Computed values

Within r2SCAN+D4, C2H3N2Cl2 (P-1) is found to have a formation energy of 0.03 eV/atom. KAlSiO4 (R-3) was studied in r²SCAN, where its formation energy equals -2.94 eV/atom. In experiments on K2Al2Si2O8 (phase not stated), the formation enthalpy is -4217.1 kJ/mol (298 K). Within r²SCAN, SrUTi2O6 (C2) is found to have a formation energy of -3.35 eV/atom. Within r²SCAN, NdZn2Ga2 (I4/mmm) is found to have a formation energy of -0.58 eV/atom.